DFT results

* Ba24Zr3RuO31S (space group Cm, #8): r²SCAN volume 21 Å³/atom
* In16Ga15Si2P31 (space group Pm, #6): r2SCANh volume 23 Å³/atom